{"formula": "orthorhombic YScAl2N4", "sg": "#65", "xc": "DFT (LDA)", "remark": "doubtful: it includes the strain energy of another functional's geometry", "ΔE_mix vs. Cmmm YSc3N4 and Cmmm YAl3N4 [meV atom⁻¹]": 166.3}